HSE06 hybrid DFT predicts that Al on Ga's site next to a vacancy of Ga in wurtzite GaN [P63mc] (charge -2, spin 1/2, about C1 symmetry, nucleus: Ga with 4 N at 1.92 to 1.95 Å, 1.93 Å from the atom with the most spin) has a ⁶⁹Ga quadrupole coupling constant of -14.4 MHz, an EFG asymmetry parameter η of 0.54, a N↑ − N↓ in the atom's Voronoi cell of -0.003 electrons, an atomic s spin population ρs (PAW sphere) of -0.005 electrons, a net p-electron spin within the atom's projector augmented-wave sphere of -0.011 electrons and a d contribution to the site's PAW-sphere spin magnetisation of 0.011 electrons.
PBEsol on HSE06 geometries predicts that the complex formed by interstitial O and interstitial O in beta-Ga2O3 [C2/m] (charge -1, spin 1/2, about Ci symmetry, nucleus: Ga with 6 O at 1.93 to 2.13 Å, 2.6 Å from the atom with the most spin, mean of 2 alike) (remark: this charge is never the stable one) has a ⁶⁹Ga quadrupole coupling constant of 14.0 MHz and a N↑ − N↓ in the atom's Voronoi cell of -0.001 electrons.
r2SCAN on HSE06 geometries predicts that the complex formed by Li incorporated on the Zn sublattice and F incorporated on the O sublattice in GaInO4Zn [P2/m] (Ga and Zn ordered in rows, charge +2, spin 1, on the O site with 3 In and 1 Zn at a mean 2.12 Å, about C1 symmetry, nucleus: Ga with 5 O at 1.87 to 2.11 Å, 1.91 Å from the atom with the most spin) has a ⁶⁹Ga quadrupole coupling constant of -14.0 MHz and a N↑ − N↓ in the atom's Voronoi cell of -0.011 electrons.